{"compound": "Os3Sn overlayer on Os(0001) (+0.4% strain, 125 °C)", "method": "RPBE energies in a Boltzmann average over cells with 0 to 3 CO", "CO coverage [ML]": 0.49}
{"compound": "Pt3Sn overlayer on Pt(111) (−2% strain, 110 °C)", "method": "RPBE energies in a Boltzmann average over cells with 0 to 3 CO", "CO coverage [ML]": 0.21}
{"compound": "Rh3Ge overlayer on Rh(111) (−2% strain, 285 °C)", "method": "RPBE energies in a Boltzmann average over cells with 0 to 3 CO", "CO coverage [ML]": 0.45}
{"compound": "Rh3Ag overlayer on Rh(111) (+2% strain, 200 °C)", "method": "RPBE energies in a Boltzmann average over cells with 0 to 3 CO", "CO coverage [ML]": 0.50}
{"compound": "platinum (111) surface at 150 °C with rhodium as its second atomic layer and an applied strain of −1.3%", "method": "RPBE energies in a Boltzmann average over cells with 0 to 3 CO", "CO coverage [ML]": 0.25}
{"compound": "Pd3Sn overlayer on Rh(111) (+1.5% strain, 170 °C)", "method": "RPBE energies in a Boltzmann average over cells with 0 to 3 CO", "CO coverage [ML]": 0.079}